Simulation summary

* hydroxylated monoclinic HfO2(001), with 7.6 bridging OH per nm², then modified (OH replaced by Br: 3.8 per nm²), recoil ejection of HfBr from the surface, kick along the outward normal to the group HfBr as a whole with ligands that it shared with its neighbours, which has 5 Hf-O and 1 Br-Hf bonds to the surface and whose Hf lies 2.60 Å below the highest atom, 1.06 nm² cell at 0 K: r2SCAN molecular dynamics (remark: not checked against measurements) estimated final outward KE of escaped HfBrO(OH) following a recoil of 12.56 eV 0.19 eV, estimated final outward KE of escaped HfBrO(OH) following a recoil of 17.96 eV 5.80 eV, estimated final outward KE of escaped HfBrO(OH) following a recoil of 29.93 eV 17.09 eV